* In3GaAlP5 in Imm2: rev-vdW-DF2 computed energy gap 1.1 eV